Simulation summary

DFT-PBEsol predicts that FeGa5 (I4/mcm, No. 140) has a polycrystalline transverse sound velocity of 1.930 km/s and a θ_D from elastic constants of 259.8 K.

DFT-r2SCAN gives La2NiCdO6 (R3) (R3 order with 43% unlike pairs) a cell volume per atom of 13.0 Å3/atom.

SCAN+rVV10 gives Sc2Se2Te (Immm) a calculated electronic band gap of 0.95 eV.

DFT-r2SCAN gives CaAl2Po4 (I422) a CBM effective mass of 0.26 m0.

r²SCAN+D3(BJ) gives W3Se3S2Te (Cm, No. 8) ([100]–[010] shear strain: +2.25%) a strong-absorption onset (α = 10 μm⁻¹) of 1.829 eV, a reflectance at 589 nm of 39.53 %, a refractive index at a wavelength of 589 nm of 4.317, an extinction coefficient k at 589 nm of 0.536, a refractive index at a wavelength of 193 nm of 2.015 and an extinction coefficient k at 193 nm of 2.327.

TASK gives TiVCr2N4 (Pmmm, No. 47) a DOS within ~0.2 eV of E_F of 0.466 states/eV per atom, a spin polarisation near the Fermi level of 58.15 % and a maximum atom-resolved spin moment of 3.127 μB.

evGW0@r²SCAN gives CH4N2S (Pmc21, No. 26) a calculated min. direct gap of 6.349 eV.

N12 predicts that Cd6Zn2Se5Te3 (P3m1, No. 156) ([0001]–[1-100] shear strain: +0.75%) (remark: doubtful: the gap is so narrow that the bands may be crossed or inverted) has a calculated electronic band gap of 0.04 eV.

DFT-r2SCAN predicts that Ag2AlH5 (P4/mmm) has a formation enthalpy of 0.45 eV/atom.

DSH predicts that C20H16Br2 (P-1) (+0.8% biaxial strain in the (001) plane) has a calculated min. direct gap of 5.782 eV.

DFT-r2SCAN gives NbMo2S3Se3 (P3m1, No. 156) a DOS within ~0.2 eV of E_F of 0.300 states/eV per atom.

MS-PBEl predicts that Zr2GaC (P63/mmc, No. 194) (remark: doubtful: it includes the strain energy of another functional's geometry) has a formation enthalpy of -0.81 eV/atom.

DFT-r2SCAN gives Ba8Cu3Ag3Zn2 (P1, No. 1) a formation enthalpy of -0.13 eV/atom.

rVV10 gives Xe (Fm-3m, No. 225) (pressure: 4 GPa) a calculated min. direct gap of 6.128 eV. Experimentally, Xe (solid, Fm-3m) at ambient pressure has a band gap of 9.3 eV (55 K).

PBEsol+DMFT gives CoAs2O6 (P-31m) a highest long-lived on-site d-electron moment in the paramagnetic (PM) phase of 2.886 μB and a highest instantaneous on-site magnetic moment of the d electrons of 2.909 μB.

HISS gives HfTa2W8 (C2/m, No. 12) a calculated electronic band gap of 0.00 eV.

DFT-PBEsol predicts that MnLi3Zn4 (P4/mmm, No. 123) has a DOS within ~0.2 eV of E_F of 0.374 states/eV per atom, a spin polarisation near the Fermi level of -14.00 %, a maximum atom-resolved spin moment of 2.682 μB, a magnetocrystalline anisotropy energy (MAE, easy axis positive) of 0.056 meV per atom, a uniaxial magnetocrystalline anisotropy constant K_u (positive for easy axis) of 0.647 MJ/m³ and an orbital moment m_orb of the most strongly magnetic element of 0.013 μB.

DFT-HSE06 predicts that In2BiP (P-4m2, No. 115) has a calculated electronic band gap of 0.00 eV.

rVV10 gives SO4 (C2/c, No. 15) a net magnetic moment μ of 0.40 μ_B/atom.

DFT-PBEsol gives TiGaBr6 (R-3, No. 148) a softest optical mode frequency at q = 0 (negative if unstable) of 52.33 cm^-1.

DFT-r2SCAN gives 2H-TaS2 a DOS within ~0.2 eV of E_F of 0.756 states/eV per atom.

DFT-r2SCAN predicts that Ag3CuBr8 (R-3m, No. 166) has a DOS within ~0.4 eV of E_F of 0.876 states/eV per atom.

DFT-PBEsol gives RbSc5Te8 (C2/m) (+2% uniaxial strain along [100]) a cell volume per atom of 30.7 Å3/atom.

DFT-PBEsol predicts that Sr2SH2 (I4/mmm, No. 139) has an elastic constant C33 of 91.27 GPa, an elastic constant C44 of 14.99 GPa, a median optical transition energy of 5.957 eV, a ν_VRH of 0.286, a longitudinal acoustic velocity (polycrystalline average) of 4.568 km/s and a polycrystalline transverse sound velocity of 2.501 km/s.